Computed values

monoclinic In₂AlGaN₄ (Pm); SevenNet-0 (machine-learned potential); energy of mixing from InGaN2 and InAlN2 in the Pm structure: -0.489 meV/atom